DFT results

Compound; Symmetry; Case; Method; Remark; Result
NH₃ on fully dehydroxylated α-quartz SiO₂(0001), closed by siloxane bridges; -; molecularly adsorbed at 0.70 per nm²; RPA@PBEsol//r2SCAN+rVV10; not checked against measurements; adsorption energy E_ads (negative = exothermic) -0.12 eV
gaseous WFCl2; -; name: dichlorofluorotungsten; PBE0-D3(BJ)//ωB97X-D3(BJ); the doublet is spin-contaminated, so the true gap may differ much; electronic spin-state splitting E_doublet − E_quartet 0.43 eV
Ru vacancy on Ru/Si-terminated Pnma Ru2Si(100); -; ideal bulk truncation, energetically most favorable termination; RPBE; "the same calculation in r2SCAN missed its lab check on pure metals' adatoms; a lower form of the defect may exist; may depend on the cell's size; may include the magnetism of the slab's underside; uses lower magnetic states in which it wasn't relaxed; this ideal face wouldn't be stable in equilibrium"; migration barrier along [010] 0.22 eV
B4 ZnO with 2.08% S occupancy of the anion site; -; fully relaxed Zn₄₈O₄₇S supercell; r2SCAN+rVV10; this method missed its lab check; "high-frequency dielectric constant perpendicular to the c axis 4.43; optical dielectric constant along the c-axis 4.50"
NH₃(a) + Cl(a) → NH₂(a) + HCl(a) on RuAl(100) (Al-terminated); -; -; rev-vdW-DF2; not checked against measurements; energy change of the surface reaction, each species adsorbed on its own 1.45 eV
AlMe2Cl adsorbed on Mo(110), with half a layer of O in threefold hollows (2×1); -; molecularly adsorbed at 0.89 per nm²; r2SCAN+rVV10; at best metastable, as a reacted form is lower in r2SCAN+rVV10; "E_def(surface) 0.32 eV; adsorbate deformation energy 1.00 eV; interaction energy of the strained adsorbate and surface in the distortion/interaction analysis -3.43 eV; E_ads,nl (nonlocal dispersion part of the adsorption energy) -0.49 eV"
monoclinic HfO2; P21/c; interstitial N, net spin 1 μB at charge -2 and 0 μB at charge -3; HISS; "one charge is never the lowest (negative U); the same atoms are lower as another defect; the carrier changes its orbital on the way; such barriers missed their lab check, and real ones can be far lower"; "classical electron-capture energy barrier from the crossing of the configuration-coordinate curves, initial charge -2 0.22 eV; Marcus-theory energy barrier to electron capture, initial charge -2 0.10 eV"
amorphous InGaZnO4 of low density (5.24 g/cm³); -; "O atom (bonded to 1 In, 1 Ga and 1 Zn; 2.94 Å from the defect) at an O vacancy (charge +2; the missing O was bonded to 1 In and 2 Ga; nearest metals Ga at 1.9 Å, Ga at 2.0 Å, In at 2.6 Å, In at 3.0 Å and Zn at 3.5 Å)"; DFT-r2SCAN; "not checked against measurements; a learned potential made the glass; without the cell's charged background, about 0.2 eV higher per unit of positive charge; with the core hole its sign may differ"; "initial-state ΔBE(O 1s) vs. the O mean in the defect-free film 0.26 eV; initial-state contribution to the O 1s binding energy shift, referenced to the same atom with no defect present 0.03 eV"
ordered Sc₀.₁₂₅Al₀.₈₇₅N; No. 8; Al-site C, atomically ordered alloy, substitution at the 2a Wyckoff site, 4 neighbouring N atoms, average site–N distance 1.91 Å; DFT-r2SCAN; this charge state isn't settled; "nearest-neighbour C–N distance, charge state -3 1.31 Å; distance of the C atom from the lattice site, charge -3 1.50 Å"
amorphous In-Ga-Zn-O (In:Ga:Zn = 4:1:1); -; "Ga atom (bonded to 5 O; 3.16 Å from the defect) at interstitial H (charge -1; as H on metal; nearest metals Zn at 1.6 Å, In at 1.8 Å, In at 3.0 Å, Ga at 3.2 Å and In at 3.2 Å)"; HSE06 on r2SCAN geometries; "such values missed their lab check; a learned potential made the glass; usually not the lowest form at this charge"; ⁷¹Ga quadrupole coupling C_Q (eQV_zz/h) -18.9 MHz
antipolar orthorhombic (Pbca) Hf0.5Zr0.5O2 with Al on 6.25% of the cation sites and compensating vacancies on 1.56% of the O sites; -; stress-free, one quasi-random Hf15Zr15Al2O63 cell; HSE06 on r2SCAN+rVV10 geometries; not checked against measurements; calculated energy gap (counting any defect levels) 5.33 eV
m-ZrO₂(1̄11) hydroxylated with 4.5 bridging OH nm⁻²; -; "tetrakis(dimethylamido)zirconium adsorbed on a full inhibitor layer of (dimethylamino)trimethylsilane (bound by SiMe3(NMe2) + H* → SiC3H9* + C2H7N; 3.0 per nm²), cell footprint 1.33 nm²"; transition-state theory on optB88-vdW//r2SCAN+rVV10; "not checked against measurements; with estimated vibrations"; "log10 k_des (k_des in s⁻¹) for desorption of the intact molecule at 150 °C 9.2; log10 k_des (k_des in s⁻¹) for desorption of the intact molecule at 250 °C 11.1; log10 k_des (k_des in s⁻¹) for desorption of the intact molecule at 350 °C 12.3"
rhombohedral InGaZnO₄ (R3m) with Se substituting for 2.78% of the O (1.4×10²¹ dopants per cm³); -; crystal with Ga and Zn in separate layers, periodic array of neutral dopants, site beside 1 Ga and 3 Zn, at the undoped r2SCAN lattice, site symmetry m, no spin-orbit coupling; DFT-r2SCAN; "not checked against measurements; another form is close in energy, and other methods may prefer it; the valence band edge is ill-defined"; "calculated mean energy of the Se p level in the gap (above the valence band edge) 0.30 eV; calculated bottom of the Se p level in the gap (above the valence band edge) 0.08 eV; calculated top of the Se p level in the gap (above the valence band edge) 0.52 eV; occupation of the Se p level between the VBM and CBM 100 %; share on Se of the Se p level in the gap 31 %"
a-Ta₂O₅ (4.7 OH/nm²); -; reaction RuCpEt(CO)2 → Ru(C5H5)Et(CO)* + CO (RuCpEt(CO)2 = dicarbonyl(cyclopentadienyl)(ethyl)ruthenium), cell footprint 1.27 nm²; ωB97M-V//r2SCAN+rVV10; "r2SCAN+rVV10 missed its lab check on barriers; one patch of a glass that a learned potential made; the saddle may be that of another motion; the slab has a lower form"; "surface reaction barrier starting from the adsorbed state 1.81 eV; transition-state energy relative to the separated reactants 0.61 eV"
Ca + Y system (two neutral atoms in free space); -; lowest state found, referenced to the free atoms; scalar-relativistic Hartree-Fock; not checked against measurements; "E_int at R = 0.25 Å 8398.9 eV; E_int at R = 0.3 Å 5530.4 eV; E_int at R = 0.35 Å 3864.2 eV; E_int at R = 0.4 Å 2684.3 eV; E_int at R = 0.45 Å 1905.9 eV; E_int at R = 0.5 Å 1399.6 eV"
NHNH(ads) on Ir(111); -; -; RPBE//rev-vdW-DF2; the same calculation in rev-vdW-DF2 missed its lab check on binding energies; "harmonic Gibbs free energy of adsorption at 10 Pa and 200 °C 0.03 eV; harmonic Gibbs free energy of adsorption at 10 Pa and 300 °C 0.29 eV; harmonic Gibbs free energy of adsorption at 10 Pa and 400 °C 0.54 eV"